| crystal | symmetry | system | functional | remark | highest-frequency Γ mode without LO–TO splitting [1/cm] |
|---|---|---|---|---|---|
| CoAlGe | P4/nmm, No. 129 | biaxially strained by +2% in the (110) plane, cell otherwise fixed | PET-OMat-S (machine-learned potential) | without LO-TO splitting | 314 |
| Ti3Mn | Immm, No. 71 | 3 GPa | PET-OMAD-S (machine-learned potential) | without LO-TO splitting | 297 |
| CsKLiSb | R3m, No. 160 | - | PET-OMat-S (machine-learned potential) | without LO-TO splitting | 230 |
| TiSi3O8 | Cmmm, No. 65 | - | DFT (r2SCAN) | without LO-TO splitting | 924 |
| Au2CdGeS3Se | Cm, No. 8 | - | SevenNet-0 (machine-learned potential) | without LO-TO splitting | 300 |
| Sn2O3 | R-3 | - | r²SCAN+rVV10 | without LO-TO splitting | 653 |
| Sn2PtSSe5 | P3m1, No. 156 | 2 GPa | r²SCAN+rVV10 | without LO-TO splitting | 313 |
| Ni7Al | I4/mmm, No. 139 | +1.5% (100) biaxial strain | EAM (force field) | without LO-TO splitting | 366 |
| SbAlB2P4 | Pm, No. 6 | using the GaAlB2P4 cell parameters | PET-OMat-S (machine-learned potential) | without LO-TO splitting | 716 |
| Zr2Ti2GeSi | P4mm, No. 99 | +1% (001) biaxial strain | hybrid DFT (HSE06) | without LO-TO splitting | 347 |
| Pb3CdSSe3 | Imm2, No. 44 | -0.5% (001) biaxial strain | r²SCAN+rVV10 | without LO-TO splitting | 218 |
| Ti2TaW5 | C2/m, No. 12 | - | hybrid DFT (HSE06) | without LO-TO splitting | 299 |
| NaRuF6 | R-3, No. 148 | - | PET-OMat-S (machine-learned potential) | doubtful: it relaxed to a cell whose proportions differ from the given one's by over 8%; without LO-TO splitting | 632 |
| Sc6Al2O | Fm-3m, No. 225 | - | SevenNet-0 (machine-learned potential) | without LO-TO splitting | 359 |
| RhGa2 | I4/mcm, No. 140 | - | DFT (r2SCAN) | doubtful; without LO-TO splitting | 254 |
| Ag2Cu2TiTe4 | I-42m, No. 121 | biaxially strained by +1.5% in the (001) plane, cell otherwise fixed | hybrid DFT (HSE06) | without LO-TO splitting | 272 |